Calculated properties

Q: What does r2SCAN give for a (01-12)-oriented surface of AgMo6S8 Chevrel phase (S-terminated, with S and Mo beneath)?
A: The mean tensile surface stress (τ_11 + τ_22)/2 is -0.6 N/m.

Q: What does r2SCAN+rVV10 give for a random alloy of Mo0.25Pt0.75Se2 (P-3m1)?
A: The V/N is 22 Å3/atom.

Q: What does HSE06 give for a tin–vacancy defect pair (SnGa–VGa) in IGZO (P2/m) (an ordered alloy) (remark: the host may rearrange around Sn_Ga–v_Ga(+1); shallow levels aren't counted)?
A: The most positive stable net charge is 1 e.

Task: estimate the r2SCAN+rVV10 with HSE06 band edges result for fluorine replacing sulfur (FS) in zirconium disulfide (R-3m) (site 6c at 0 0 0.21, in the growth that favours it most).
Answer: formation energy at the VBM for charge state +1 -0.61 eV and formation energy at the VBM for charge state 0 1.01 eV

Q: What does r2SCAN give for a (1 1 2)-oriented surface of BaLa2MnS5 (I4/mcm) (terminated by half a layer of Mn2S2, with S beneath)?
A: The mean tensile surface stress (τ_11 + τ_22)/2 is 0.3 N/m.

Q: What does r2SCAN+rVV10 with HSE06 band edges give for P on Se's site in 2H-WSe2 (P63/mmc)?
A: The acceptor level (0/-) above E_v is 0.09 eV and the acceptor level (0/-) below E_c is 1.41 eV.

Q: What does r2SCAN+rVV10 give for a (1 0 2)-oriented surface of HgCdSe2 (I-42d) (HgCdSe2-terminated, with HgCdSe2 beneath, from the bulk band edges)?
A: The EA is 5.6 eV.

Task: estimate the r2SCAN result for a neutral aluminum vacancy defect (VAl) in Cr4Al11 (P-1) (site 2i at 0.06 0.8 0.33, Al-rich).
Answer: unrelaxed defect formation energy 1.86 eV and change in net magnetic moment 0.0 μ_B

Q: What does r2SCAN with HSE06 band edges give for O on N's site in orthorhombic ZnGeN2 (Pna21) (site 4a at 0.1 0.14 0.39, in equilibrium with the phases into which the crystal would decompose)?
A: The formation energy at the VBM for charge state +1 is -1.45 eV, the formation energy at the VBM for charge state 0 is 1.78 eV and the formation energy at the VBM for charge state -1 is 5.47 eV.

Task: estimate the r2SCAN result for an oxygen vacancy defect (VO) in tetragonal germanium dioxide.
Answer: metastable double donor level (2+/+) above E_v 1.69 eV and metastable donor level (+/0) above E_v 1.58 eV

Task: estimate the r2SCAN+rVV10 with HSE06 band edges result for carbon replacing bismuth (CBi) in Ba2MgBiSb (Cmc21).
Answer: acceptor level (0/-) above E_v 0.65 eV and acceptor level (0/-) below E_c 0.55 eV

Task: estimate the r2SCAN+rVV10 result for a (0 0 1)-oriented surface of CdSnSbP (Cc) (terminated by half a layer of SbP, with CdSn beneath, from the bulk band edges).
Answer: ionisation energy 4.9 eV

Q: What does r2SCAN give for Fe_{i} diffusion in rhombohedral yttrium oxyfluoride (R-3m) (q=+1, unpaired electrons: 3)?
A: The migration barrier in the (0 0 1) plane is 2.53 eV and the activation barrier for 3D migration (upper bound) is 3.27 eV.

Q: What does r2SCAN with HSE06 band edges give for interstitial Cd in Cd4BeS5 (I-4)?
A: The unpaired-electron count n_unp at a net charge of +2 is 0.00, the unpaired-electron count n_unp at a net charge of +1 is 1 and the unpaired-electron count n_unp at a net charge of 0 is 0.00.

Task: estimate the r2SCAN+rVV10 result for GaSnICl4 (C2/m).
Answer: V/N 34 Å3/atom

Task: estimate the r2SCAN with HSE06 band edges result for sodium replacing zirconium (NaZr) in HZO (P21).
Answer: ZPL position for electron capture by a center of charge -2 4.31 eV, Franck-Condon shift d_FC for capture of an electron by a center of charge -2 1.23 eV, average phonon energy for electron capture in charge state -2 55 meV, Huang–Rhys factor S (lower bound, electron capture, q = -2) 22.4, classical electron capture barrier ΔE_b (initial charge -2) 1.93 eV and photoluminescence peak energy for radiative recombination of a conduction-band electron with the defect in charge state -2 3.08 eV